formula; symmetry; theory; result
magnesium manganese boride (MgMnB4); Pbam; r2SCAN meta-GGA; heat of formation -0.29 eV/atom
CuSiAsS; Pca21; r2SCAN meta-GGA; total magnetic moment per atom 0.00 μ_B/atom